First-principles data

* Pr$_{6}$Fe$_{13}$Tl (I4/mcm, No. 140): r²SCAN cell volume per atom 19.8 Å³/atom
* Zr$_{3}$Au$_{2}$Al$_{4}$ (C2/m, No. 12): r²SCAN shortest Au–Al bond length 2.52 angstrom, shortest Zr–Al bond length 2.93 angstrom
* Rb$_{2}$USi$_{3}$O$_{9}$ (P6$_{3}$/m, No. 176): r2SCAN+U formation energy relative to the convex hull 0.0 meV per atom, mass per unit volume 4.40 g/cm3
* CaIrZn$_{3}$ (P4/nmm, No. 129): r²SCAN imaginary dielectric function ε$_{2}$ (interband only) at 3 eV 9.0, imaginary dielectric function ε$_{2}$ (interband only) at 5 eV 6.0